Simulation summary

We ran r²SCAN+D3(BJ) on dibarium silicide in Fm3̄m (remark: without LO-TO splitting) and found that its top zone-centre optical mode is 171 cm^-1.

We ran GGA-PBEsol on manganese telluride in R3̄m and found that its density of states within about 0.4 eV of the Fermi energy is 0.280 states/eV per atom and its maximum local spin moment is 3.998 μ_B. When MnTe (NiAs type, P63/mmc) is measured, the ordered moment is 5 μB (for Mn).